Ge(111), with one Cl on each top Ge atom, after adsorbing 4.8 Cl per nm², reaction Cl(g) → Cl(surface), 1.25 nm² cell by rev-vdW-DF2//r2SCAN+rVV10 (remark: r2SCAN+rVV10 missed its lab check on metals; a rebuilt layer, which a real surface needn't reach) → integral reaction energy at this coverage, averaged from zero coverage -2.39 eV
cubic diamond (C), fluorine in an interstitial position (F_i), zero net charge, N↑ − N↓ = 1 by r2SCAN + T-matrix (remark: not checked against measurements; leaves out scattering by the defect's spin or reorientation; rough, as an atom is too loosely held to be harmonic) → lowest resonance frequency in phonon scattering from the phase shifts, including broad resonances 2.9 THz
4H-SiC, silicon-site scandium neighboring silicon-site vanadium, 4H polytype, charge 0, on the Si site with 4 C at 1.88 to 1.89 Å and the Si site with 4 C at 1.89 to 1.90 Å, atom: V with 4 C at 1.83 to 1.96 Å, part of the defect by r²SCAN → ground-state Bader charge of V 1.58 e
clean Ti(0001) single-crystal surface, ordered monolayer of the carboxylic acid C5H10O2 (R-COOH → RCOO* + ½ H2, R = butyl), molecular coverage 3.85 nm⁻², 2 per periodic cell by BEEF-vdW on rev-vdW-DF2 geometries (remark: not checked against measurements; r2SCAN+rVV10's magnetism here may be an artefact) → φ (uncoated substrate) 4.53 eV
gas-phase ion-pair formation e⁻ + MgCpPh → MgCp⁺ + Ph⁻ + e⁻ by r2SCAN-D4//ωB97X-D3(BJ) (remark: not checked against measurements) → thermodynamic threshold energy at 0 K 8.62 eV
uncovered (110) face of molybdenum, band of the C-H stretch of CH bonded to two C and Mo (the lower in wavenumber of 2 such; one mode per cell) at the reacting site after the step aniline → NHPh* + H* (aniline dissociates at a bond to H), supercell cross-section 1.1 nm² by rev-vdW-DF2 (remark: the product may have lower forms) → average interatomic distance in the bonds that stretch 1.104 Å
diffusion of the interstitial C along the coincidence interface of Si-terminated CoSi2(111) with N-terminated WC-type TaN(0001), matched at 7:12 surface cells, rotated by 10.9°, TaN strained by -2.2% and -2.2% by r²SCAN (remark: this method missed its lab check; an idealized interface; the defect's lowest form includes an antisite, and might come apart; some host atoms leave their sites in the lowest form; a lower structure may exist; the clean interface may be only metastable) → excess migration barrier over bulk for the easiest direction 1.71 eV, migration barrier in the easiest direction minus the bulk's, plus the segregation energy -0.74 eV
hydroxylated m-HfO2(-111) with 2.3 terminal OH, 2.3 bridging OH and 2.3 H2O per nm², O atom (bonded to C, and to Hf of the surface; accepting an H bond from O) of intact adsorbed acetylacetone (enol), surface coverage 0.76 nm⁻² by PBEsol ΔSCF on r2SCAN+rVV10 geometries (remark: not checked against measurements; at best metastable, as a reacted form is lower) → core-level shift (CLS) of O 1s with respect to O bound to C in the free acetylacetone molecule 0.09 eV